| Crystal | Space group | Functional | Volume [Å³ per atom] |
|---|---|---|---|
| HoPt | Cmcm | DFT-r2SCAN | 21.6 |